Calculated properties

| compound | symmetry | case | theory | remark | result | observed |
|---|---|---|---|---|---|---|
| Al2SbAs | P-4m2 | - | PBEsol | - | bulk modulus K 62 GPa | - |
| trigonal Ga₄Al₃BN₄As₄ | P3m1 | - | PBEsol | - | unit-cell edge length a 7.033 Å; c lattice constant 5.808 Å | - |
| orthorhombic PtNi₂ | Immm | (100) face, film thickness 4.0 Å | PBEsol | - | DOS within ~0.2 eV of E_F 1.854 states/eV per atom; near-E_F spin polarization -76.19 %; largest atomic spin magnetic moment 0.876 μB | - |
| orthorhombic SnO | Pmn2₁ | freestanding sheet, 4 ML | r2SCAN+rVV10 | - | ionization potential 5.2 eV | SnO (P4/nmm): ionisation energy 4.65 eV (film, p-type, measured in air, photoelectron spectroscopy in air) |
| cubic Mg₃As₂ | Pn3̄m | - | SCAN | - | E_f -0.6 eV per atom | Mg3As2 (cubic, Ia-3): formation enthalpy -421 kJ/mol, or -0.873 eV/atom |
| InGa2Al2As5 | Cm | - | PET-OMAD-S (machine-learned potential) | - | volume 24 Å³/atom | - |
| Fe | Fm-3m | (111) surface, 7.9 Å film | PBEsol | doubtful | DOS within ~0.2 eV of E_F 2.331 states/eV per atom | - |
| tetragonal ZnIn₂ | I4/mcm | - | PBE | - | lowest Γ-point phonon frequency excluding acoustic modes (imaginary reported as negative) 46.68 cm-1 | - |
| L10 MnGa | - | - | PBEsol | - | net magnetization 1.2 Bohr magnetons per atom | - |
| trigonal GaAlNAs | P3m1 | (112̄0) face, film thickness 5.3 Å | PET-OMat-S (machine-learned potential) | - | surface energy per unit area 0.4 J m-2 | - |
| monoclinic ordered Al₀.₈Ga₀.₂As | Cm | - | PBEsol | - | directionally averaged hole effective mass (harmonic mean) 0.193 m₀ | - |
| tetragonal MoGeSi | I4mm | (110) face, film thickness 9.3 Å | PBEsol | - | WF 4.2 eV | - |
| rhombohedral Al₂CS | R3m | (112̄0) face, film thickness 13.8 Å | r2SCAN+D3(BJ) | - | calculated E_g 1.2 eV | - |
| L10 FeNi | - | - | rev-vdW-DF2 | - | DOS within ~0.4 eV of E_F 0.846 states/eV per atom; near-E_F spin polarization -23.58 %; largest atomic spin magnetic moment 2.480 μB | Fe0.5Ni0.5 (alloy, Fm-3m): ordered moment 2.6 μB (for Fe, neutron diffraction and magnetometry) |
| 3R-WS₂ | - | freestanding sheet, 4 ML | PBE+D3(BJ) | doubtful | conduction band minimum below the vacuum level 3.9 eV | - |
| monoclinic Ag₂BiO₃ | Pc | Oᵢ⁰ defect, 24-atom supercell, elemental reference states | AM05 | doubtful: it includes the strain energy of another functional's geometry | formation energy 1.0 eV | - |
| rock-salt MgS | Fm-3m | neutral S vacancy, 32-atom cell | PBE | - | mean outward NN displacement Δr around the defect -0.070 Å; largest displacement of a host atom 0.070 Å | - |
| rhombohedral Ta₂NbN₃ | R32 | V(Ta)⁰ defect, 24-site supercell | rSCAN | doubtful: the moment doesn't fit the electron count, so bands are partly filled on this k-mesh | net spin magnetic moment per cell 1.248 μB; largest atomic spin magnetic moment 0.155 μB | - |
| B2NP | Cm | S substituting for N (site 2 of 3), 1 in 6 | PBE | - | substitutional energy 2.2 eV | - |
| In | Im-3m | (111) surface, 7.7 Å film | PBEsol | - | WF 4.0 eV | In (I4/mmm): work function 4.2 eV |
| Co3Tc | Pm-3m | - | PBE | - | E_f 0.1 eV per atom | - |
| Pb2SnSSe2 | P3m1 | - | PBE | - | unit-cell edge length a 4.303 Å; c lattice constant 10.59 Å; ρ 7.070 g/cm³; mean nearest-neighbor separation 2.993 Å; closest atom–atom distance 2.959 Å | - |
| In2AlGaS6 | R3 | - | r2SCAN | doubtful: it includes the strain energy of another functional's geometry | energy relative to the composition-weighted average of InGaS₃ and InAlS₃ in their R3c forms 1.843 meV atom⁻¹ | - |
| MoSSe | Pm | sheet, 1 layer | PBE+D3(BJ) | - | cleavage energy 0.6 J m-2 | - |